Simulation summary

crystal, case, theory, remark, -1/-2 trap level above the GaN valence band edge [eV], E_CBM(GaN) − ε(-1/-2) [eV], Fermi level above the amorphous SiO2 VBM at which charge states -1 and -2 have equal formation energy [eV], (-1/-2) charge transition level below the CBM of amorphous SiO2 [eV], -2/-3 trap level above the GaN valence band edge [eV], E_CBM(GaN) − ε(-2/-3) [eV]
a Ga vacancy near the interface of SiO2 on the polar faces of GaN, "6.0 Å into the GaN from interface 1, the Ga face, (0001), of GaN against SiO2, at a site bonded to 4 N", HSE06, one site in one model; not converged with the cell's size; an unsure charge correction; this method missed its lab check, 1.79, 1.42, 2.80, 4.67, 2.17, 1.04